Relaxed structures from a DFT study of interstitial Be at the B core of the 90° Shockley partial in BAs (F-43m)

They can include metastable forms and reference structures, such as a clean host or a free molecule. Learned potentials proposed many of the starting structures, and made any amorphous part.

The defect in the dipole's cell (As288B288Be, charge +2), relaxed in r2SCAN:
577
Lattice="16.5858 -16.6472 0.0114 18.557 16.6472 -0.0169 0 0 13.5337" pbc="T T T"
As 17.326 -14.204 0.023
B 19.238 -13.494 0.025
As 13.287 -11.443 0.017
As 19.151 -11.423 0.017
B 15.239 -10.739 0.018
B 21.069 -10.704 0.012
As 9.281 -8.686 0.018
As 15.204 -8.657 0.013
As 21.04 -8.649 0.008
B 17.161 -7.967 0.012
As 17.18 -5.891 0.011
As 22.987 -5.916 0.003
B 24.932 -5.259 0.02
B 7.246 -5.203 0.013
B 13.262 -5.184 0.005
B 19.143 -5.204 0.008
As 24.964 -3.208 0.029
As 7.161 -3.124 0.011
As 13.344 -3.098 0.007
As 19.225 -3.13 0.007
B 21.197 -2.45 -0.001
B 3.209 -2.432 0.026
B 15.356 -2.415 0.004
As 15.582 -0.34 0.019
B 0.981 0.356 0.032
B 17.566 0.355 0
As 17.801 2.426 0.007
As 29.998 2.375 0.016
As 6.48 2.503 0.013
As 12.102 2.608 0.024
B 25.825 3.012 0.035
B 19.789 3.119 0.004
B 31.939 3.127 0.011
B 14.036 3.197 0.008
As 25.848 5.13 0.016
As 14.089 5.246 0.009
As 19.892 5.193 0.005
B 27.84 5.84 0.005
B 16.032 5.911 0.005
B 21.873 5.872 0.008
As 10.252 7.989 -0.004
As 16.057 7.97 0.006
As 21.903 7.956 0.006
B 12.193 8.643 0.015
B 23.871 8.643 0.011
B 17.997 8.662 0.002
As 12.183 10.681 0.032
As 17.976 10.732 0.001
As 23.848 10.735 0.005
B 14.105 11.376 -0.004
B 19.913 11.431 0.002
As 19.833 13.507 0.002
B 15.941 14.18 -0.007
B 26.906 -2.583 0.109
As 2.981 -0.341 0.066
B 6.671 0.415 0.087
B 11.626 0.615 0.255
As 27.214 -0.588 0.412
B 9.908 0.585 1.002
As 29.49 -0.556 1.544
As 9.323 2.563 1.539
As 10.301 -3.038 1.605
As 14.408 -14.214 1.711
B 16.334 -13.5 1.715
As 16.237 -11.428 1.709
As 22.036 -11.392 1.697
B 12.257 -10.786 1.708
B 18.172 -10.73 1.708
As 12.237 -8.675 1.7
As 18.137 -8.659 1.703
As 23.93 -8.642 1.682
B 8.289 -7.975 1.711
B 14.212 -7.972 1.706
B 20.079 -7.963 1.701
B 25.874 -7.999 1.698
As 25.873 -5.971 1.706
As 8.285 -5.854 1.702
As 14.23 -5.878 1.704
As 20.095 -5.899 1.699
B 16.213 -5.195 1.703
B 22.045 -5.22 1.696
B 10.277 -5.148 1.654
As 22.112 -3.153 1.696
As 4.232 -3.111 1.721
As 16.295 -3.115 1.705
B 29.702 -2.581 1.697
B 24.064 -2.492 1.713
B 6.186 -2.377 1.735
B 12.372 -2.363 1.669
B 18.285 -2.427 1.697
As 18.484 -0.354 1.688
As 24.237 -0.409 1.681
As 12.711 -0.289 1.747
B 20.486 0.341 1.665
B 33.229 0.347 1.684
B 14.684 0.376 1.706
As 14.912 2.449 1.703
As 20.747 2.41 1.689
As 3.633 2.456 1.711
B 28.873 2.98 1.705
B 16.873 3.13 1.699
B 22.782 3.074 1.691
B 5.51 3.2 1.699
B 11.184 3.311 1.688
As 28.829 5.117 1.696
As 16.97 5.202 1.697
As 22.859 5.164 1.696
As 11.207 5.32 1.695
B 24.86 5.828 1.717
B 13.147 5.941 1.699
B 18.931 5.892 1.696
B 7.358 5.977 1.652
As 24.875 7.947 1.704
As 13.161 7.978 1.706
As 18.966 7.968 1.696
B 15.092 8.659 1.697
B 20.924 8.66 1.696
As 15.073 10.714 1.697
As 20.906 10.742 1.696
B 16.994 11.419 1.693
B 22.859 11.449 1.698
As 16.918 13.486 1.687
B 18.828 14.2 1.692
As 18.614 16.29 1.698
B 27.804 -5.318 1.755
As 27.799 -3.291 1.799
B 3.945 0.378 1.771
As 26.739 2.312 1.776
As 6.004 -0.274 1.886
B 26.193 0.283 1.939
As 9.856 -0.244 3.047
B 9.393 -2.307 3.29
As 32.278 -0.384 3.344
B 23.303 0.304 3.343
B 30.236 0.31 3.317
B 8.342 3.285 3.264
As 8.331 5.307 3.317
As 17.33 -14.203 3.406
B 19.239 -13.489 3.411
As 13.282 -11.45 3.398
As 19.15 -11.424 3.4
B 15.237 -10.744 3.398
B 21.069 -10.719 3.396
As 9.279 -8.689 3.4
As 15.203 -8.662 3.395
As 21.037 -8.663 3.392
B 11.25 -7.961 3.388
B 17.161 -7.97 3.394
B 22.967 -7.979 3.38
As 17.181 -5.894 3.392
As 22.972 -5.941 3.387
As 11.257 -5.844 3.372
B 24.913 -5.316 3.392
B 13.249 -5.161 3.393
B 19.142 -5.204 3.39
B 7.305 -5.118 3.4
As 24.928 -3.298 3.397
As 30.641 -3.208 3.408
As 13.308 -3.063 3.402
As 19.223 -3.132 3.387
As 7.288 -2.98 3.396
B 3.192 -2.435 3.404
B 15.338 -2.406 3.397
B 21.186 -2.447 3.384
As 21.351 -0.372 3.369
As 2.962 -0.343 3.42
As 15.545 -0.333 3.428
B 0.989 0.357 3.393
B 11.792 0.408 3.427
B 17.561 0.356 3.399
As 17.804 2.427 3.39
As 23.716 2.362 3.413
As 29.967 2.383 3.377
As 12.035 2.49 3.373
As 6.464 2.559 3.4
B 13.983 3.15 3.389
B 19.795 3.116 3.384
B 31.927 3.117 3.379
As 25.843 5.124 3.434
As 14.068 5.215 3.389
As 19.897 5.195 3.385
B 27.84 5.833 3.397
B 16.017 5.894 3.387
B 21.881 5.877 3.386
B 10.25 5.974 3.378
As 10.252 7.999 3.388
As 16.049 7.958 3.387
As 21.914 7.969 3.386
B 12.195 8.641 3.401
B 17.991 8.655 3.387
B 23.89 8.668 3.391
As 12.189 10.673 3.421
As 17.971 10.726 3.385
As 23.882 10.78 3.386
B 14.102 11.385 3.396
B 19.907 11.426 3.385
As 19.824 13.5 3.382
B 15.938 14.181 3.377
B 26.825 -2.594 3.507
B 25.814 3.005 3.477
B 6.918 0.564 3.696
As 26.512 -0.592 3.813
B 8.563 0.563 4.397
As 24.224 -0.566 4.927
As 9.191 2.524 4.931
As 10.291 -3.009 5.043
B 33.22 0.346 5.048
B 7.368 5.957 5.034
As 14.394 -14.218 5.091
B 16.327 -13.506 5.097
As 16.232 -11.433 5.093
As 22.036 -11.388 5.094
B 12.282 -10.752 5.09
B 18.169 -10.735 5.092
As 12.252 -8.658 5.08
As 18.132 -8.665 5.088
As 23.936 -8.65 5.067
B 8.288 -7.973 5.091
B 14.22 -7.96 5.084
B 20.073 -7.973 5.084
B 25.873 -7.985 5.088
As 25.873 -5.955 5.096
As 8.288 -5.85 5.087
As 14.237 -5.872 5.081
As 20.086 -5.913 5.083
B 27.808 -5.305 5.124
B 16.218 -5.193 5.082
B 22.03 -5.244 5.079
B 10.271 -5.131 5.065
As 22.081 -3.194 5.078
As 4.219 -3.126 5.086
As 16.303 -3.117 5.082
B 24.021 -2.579 5.073
B 29.66 -2.506 5.087
B 6.153 -2.371 5.086
B 18.291 -2.425 5.079
B 12.335 -2.348 5.115
As 18.49 -0.352 5.085
As 29.479 -0.412 5.055
B 20.472 0.347 5.067
B 3.841 0.373 5.122
B 14.581 0.377 5.136
As 14.892 2.444 5.087
As 20.734 2.417 5.081
As 3.634 2.461 5.091
B 16.865 3.125 5.079
B 22.751 3.096 5.083
B 28.955 3.085 5.096
B 5.518 3.216 5.096
B 11.129 3.184 5.056
As 11.179 5.243 5.062
As 16.967 5.199 5.079
As 22.849 5.179 5.083
As 28.879 5.172 5.084
B 13.123 5.905 5.08
B 18.931 5.888 5.078
B 24.846 5.854 5.101
As 13.149 7.955 5.087
As 18.966 7.964 5.077
As 24.871 7.961 5.087
B 15.087 8.64 5.078
B 20.923 8.654 5.078
As 15.074 10.695 5.078
As 20.903 10.736 5.075
B 16.992 11.417 5.075
B 22.854 11.44 5.076
As 16.922 13.489 5.071
B 18.835 14.2 5.074
As 18.628 16.291 5.063
As 27.797 -3.274 5.16
As 5.792 -0.289 5.176
As 12.505 -0.261 5.227
As 26.988 2.347 5.165
B 27.529 0.306 5.327
As 8.67 -0.274 6.396
B 9.13 -2.333 6.665
As 21.428 -0.38 6.726
As 32.354 -0.376 6.749
B 23.482 0.305 6.699
B 30.413 0.305 6.716
As 23.755 2.372 6.744
B 8.343 3.26 6.661
As 8.324 5.286 6.717
As 17.329 -14.205 6.792
B 19.242 -13.495 6.793
As 13.287 -11.443 6.784
As 19.153 -11.424 6.785
B 15.238 -10.737 6.785
B 21.071 -10.707 6.782
As 9.281 -8.682 6.784
As 15.203 -8.655 6.78
As 21.041 -8.652 6.778
B 11.254 -7.966 6.769
B 17.161 -7.965 6.779
B 22.978 -7.969 6.763
As 11.27 -5.858 6.75
As 17.179 -5.889 6.777
As 22.988 -5.919 6.772
B 24.932 -5.26 6.786
B 7.255 -5.176 6.778
B 13.262 -5.176 6.773
B 19.142 -5.203 6.775
As 24.964 -3.209 6.796
As 30.642 -3.224 6.762
As 7.186 -3.086 6.77
As 13.342 -3.09 6.771
As 19.224 -3.129 6.773
B 3.212 -2.43 6.792
B 15.355 -2.413 6.772
B 21.195 -2.45 6.766
As 2.988 -0.34 6.833
As 15.577 -0.34 6.78
B 0.985 0.355 6.801
B 6.744 0.396 6.843
B 17.561 0.354 6.766
As 17.798 2.426 6.772
As 29.998 2.376 6.783
As 6.491 2.487 6.774
As 12.074 2.562 6.782
B 25.825 3.013 6.802
B 19.787 3.119 6.77
B 31.939 3.128 6.778
B 14.009 3.185 6.77
As 25.849 5.131 6.783
As 14.082 5.234 6.772
As 19.892 5.194 6.772
B 27.84 5.842 6.772
B 16.025 5.907 6.77
B 21.874 5.874 6.775
B 10.25 5.951 6.75
As 10.252 7.982 6.759
As 16.055 7.967 6.771
As 21.905 7.96 6.773
B 12.191 8.641 6.781
B 17.996 8.661 6.769
B 23.875 8.651 6.778
As 12.183 10.679 6.798
As 17.976 10.731 6.768
As 23.856 10.747 6.771
B 14.104 11.375 6.762
B 19.913 11.432 6.768
As 19.835 13.508 6.768
B 15.941 14.179 6.76
B 26.906 -2.583 6.876
B 11.608 0.579 7.045
As 27.213 -0.588 7.179
B 9.957 0.581 7.716
As 29.489 -0.556 8.311
As 9.342 2.541 8.28
As 23.935 -8.654 8.45
B 10.277 -5.133 8.418
As 10.3 -3.016 8.355
B 12.383 -2.354 8.445
As 24.237 -0.409 8.447
B 20.486 0.342 8.431
B 11.185 3.318 8.44
B 7.366 5.957 8.414
As 14.409 -14.214 8.478
B 16.335 -13.5 8.481
As 16.237 -11.428 8.475
As 22.043 -11.402 8.465
B 12.257 -10.784 8.474
B 18.173 -10.73 8.474
As 12.236 -8.673 8.466
As 18.137 -8.659 8.47
B 8.29 -7.97 8.477
B 14.211 -7.97 8.473
B 20.079 -7.963 8.468
B 25.875 -8.002 8.461
As 25.873 -5.973 8.472
As 14.23 -5.875 8.471
As 20.095 -5.899 8.466
As 8.287 -5.845 8.464
B 27.804 -5.319 8.521
B 16.212 -5.194 8.471
B 22.045 -5.22 8.463
As 22.111 -3.153 8.463
As 4.239 -3.107 8.485
As 16.296 -3.115 8.47
B 29.701 -2.582 8.463
B 24.063 -2.492 8.48
B 6.197 -2.372 8.497
B 18.285 -2.426 8.465
As 18.485 -0.353 8.452
As 12.738 -0.283 8.51
B 33.229 0.347 8.451
B 3.961 0.376 8.539
B 14.7 0.373 8.482
As 26.739 2.312 8.542
As 14.909 2.448 8.462
As 20.747 2.411 8.454
As 3.641 2.453 8.478
B 28.872 2.981 8.471
B 16.871 3.131 8.464
B 22.783 3.075 8.457
B 5.523 3.187 8.46
As 28.828 5.118 8.462
As 16.97 5.202 8.462
As 22.86 5.165 8.462
As 11.211 5.32 8.455
B 24.86 5.83 8.483
B 13.148 5.943 8.461
B 18.931 5.893 8.462
As 13.162 7.978 8.47
As 18.967 7.968 8.462
As 24.877 7.95 8.469
B 15.093 8.66 8.463
B 20.925 8.662 8.462
As 15.074 10.714 8.463
As 20.908 10.744 8.461
B 16.994 11.419 8.459
B 22.862 11.453 8.463
As 16.918 13.486 8.453
B 18.828 14.2 8.458
As 18.614 16.29 8.464
As 27.799 -3.292 8.566
As 6.035 -0.275 8.632
B 26.193 0.283 8.705
As 9.855 -0.262 9.756
B 8.361 3.25 9.999
B 22.969 -7.983 10.144
As 11.256 -5.841 10.136
B 9.387 -2.32 10.063
As 21.351 -0.371 10.135
As 32.277 -0.384 10.11
B 23.303 0.304 10.109
B 30.235 0.31 10.083
As 29.967 2.383 10.144
As 12.041 2.506 10.125
B 19.797 3.118 10.15
B 31.926 3.117 10.145
As 8.341 5.292 10.087
B 10.256 5.977 10.139
As 19.825 13.5 10.148
B 15.938 14.181 10.143
As 17.331 -14.204 10.172
B 19.241 -13.49 10.174
As 13.282 -11.45 10.164
As 19.151 -11.425 10.166
B 15.236 -10.744 10.165
B 21.071 -10.721 10.159
As 9.279 -8.688 10.165
As 15.203 -8.662 10.162
As 21.038 -8.665 10.157
B 11.249 -7.96 10.154
B 17.161 -7.97 10.161
As 17.181 -5.894 10.159
As 22.972 -5.943 10.153
B 24.913 -5.317 10.157
B 13.25 -5.165 10.164
B 19.142 -5.204 10.157
B 7.305 -5.122 10.167
As 24.928 -3.299 10.163
As 30.641 -3.208 10.174
As 13.312 -3.069 10.165
As 19.223 -3.132 10.154
As 7.285 -2.987 10.162
B 3.194 -2.436 10.168
B 15.342 -2.407 10.169
B 21.187 -2.447 10.151
As 2.964 -0.344 10.18
As 15.565 -0.334 10.191
B 0.99 0.357 10.158
B 11.795 0.415 10.179
B 17.574 0.358 10.17
As 17.807 2.429 10.154
As 23.716 2.362 10.179
As 6.475 2.545 10.171
B 25.815 3.006 10.244
B 13.991 3.155 10.151
As 25.843 5.124 10.2
As 14.072 5.221 10.151
As 19.898 5.196 10.151
B 27.84 5.834 10.162
B 16.021 5.897 10.153
B 21.882 5.877 10.153
As 10.252 8.002 10.153
As 16.051 7.96 10.153
As 21.914 7.969 10.152
B 12.197 8.642 10.166
B 17.992 8.656 10.153
B 23.89 8.668 10.157
As 12.189 10.674 10.187
As 17.972 10.727 10.151
As 23.882 10.778 10.151
B 14.103 11.385 10.162
B 19.908 11.426 10.151
B 26.824 -2.595 10.274
B 6.927 0.549 10.476
As 26.512 -0.592 10.579
B 8.581 0.52 11.163
As 24.225 -0.566 11.694
As 9.212 2.605 11.74
As 12.252 -8.659 11.846
As 23.937 -8.65 11.831
B 20.073 -7.973 11.849
As 14.239 -5.877 11.848
As 20.086 -5.912 11.849
B 16.219 -5.195 11.85
B 22.03 -5.243 11.843
B 10.27 -5.143 11.836
As 22.081 -3.194 11.843
As 16.307 -3.119 11.85
As 10.282 -3.022 11.811
B 24.021 -2.579 11.84
B 18.294 -2.426 11.847
As 29.479 -0.412 11.822
B 20.476 0.347 11.836
B 33.219 0.346 11.814
As 20.735 2.417 11.848
As 14.905 2.46 11.85
B 16.876 3.131 11.845
B 22.752 3.096 11.849
B 11.178 3.235 11.823
As 16.971 5.204 11.845
As 11.192 5.281 11.83
B 13.139 5.919 11.846
B 18.934 5.889 11.844
B 7.37 5.954 11.798
As 18.966 7.965 11.844
B 15.092 8.645 11.845
B 20.924 8.653 11.845
As 15.076 10.698 11.844
As 20.902 10.735 11.842
B 16.994 11.419 11.842
B 22.853 11.435 11.843
As 16.922 13.49 11.837
B 18.835 14.2 11.839
As 18.627 16.291 11.827
As 14.393 -14.218 11.856
B 16.326 -13.506 11.862
As 16.232 -11.433 11.859
As 22.036 -11.387 11.858
B 12.281 -10.753 11.856
B 18.169 -10.735 11.857
As 18.132 -8.665 11.854
B 8.288 -7.978 11.858
B 14.22 -7.963 11.852
B 25.873 -7.984 11.854
As 25.873 -5.954 11.863
As 8.284 -5.859 11.853
B 27.808 -5.304 11.89
As 27.797 -3.273 11.926
As 4.213 -3.131 11.854
B 29.661 -2.506 11.854
B 6.15 -2.384 11.855
B 12.331 -2.37 11.885
As 18.497 -0.352 11.854
As 5.777 -0.298 11.938
B 3.832 0.373 11.885
B 14.628 0.4 11.9
As 26.987 2.346 11.932
As 3.632 2.461 11.856
B 28.954 3.085 11.863
B 5.52 3.214 11.859
As 22.849 5.178 11.85
As 28.879 5.171 11.85
B 24.846 5.852 11.867
As 13.154 7.965 11.854
As 24.87 7.958 11.853
As 12.554 -0.283 11.95
B 27.529 0.306 12.093
Be 10.242 0.66 12.41
As 8.56 -0.382 13.301
B 11.255 -7.972 13.536
B 22.977 -7.965 13.527
As 11.27 -5.866 13.52
As 30.642 -3.223 13.529
B 9.123 -2.409 13.464
As 21.431 -0.38 13.494
As 32.355 -0.376 13.516
B 23.483 0.304 13.466
B 30.413 0.305 13.483
As 23.755 2.371 13.511
B 8.333 3.283 13.462
As 8.319 5.309 13.494
B 10.252 5.959 13.523
